Crystal & Space group & System & Method & Remark & Result \\
\hline
Al$_{6}$Ta (0 0 1) surface & I4/mmm & t$_{film}$ = 14.3 Å & DFT (r2SCAN) & - & mean distance to the nearest neighbour 2.813 Å; distance between the film's outermost nuclei 12.48 Å; shortest distance between two atoms 2.813 Å \\
CSeY$_{2}$ & P6$_{3}$/mmc & arsenic-on-carbon substitution, 1 of 8 replaced & hybrid DFT (HSE06) & - & calculated widest gap near the Fermi level 0.359 eV; calculated gap between filled and empty levels 0.000 eV \\
CdHg$_{2}$Te$_{5}$Zn$_{2}$ (1 0 0) surface & C2 & t$_{film}$ = 20.0 Å & AM05 & - & ionization energy 5.14 eV \\
F$_{6}$KMnRb$_{2}$ & I4/m & neutral missing fluorine atom (6-fold site), 30-site supercell, all Δμ = 0 relative to the elemental phases & DFT-PBEsol & - & formation energy 4.37 eV \\
Hf$_{2}$S$_{6}$Zr & P$\bar{3}$1m & - & SevenNet-0+D3(BJ) (machine-learned potential) & - & volume 21.6 Å³/atom \\
Cu$_{2}$PtRh (11$\bar{2}$0) surface & R3m & t$_{film}$ = 5.3 Å & hybrid DFT (HSE06) & doubtful: it includes the strain energy of another functional's geometry & surface energy 1.98 J/m2 \\
ScAuZnIn & F-43m & (110) surface, 7.0 Å film & DFT-PBEsol & - & surface energy 1.07 J/m2 \\
Au$_{2}$Nb (11$\bar{2}$0) surface & P6/mmm & t$_{film}$ = 9.2 Å & rev-vdW-DF2 & - & work function 5.36 eV \\